We ran PBEsol on CoFe8Pt3 [P2/m] and found that its enthalpy of formation is -0.05 eV per atom.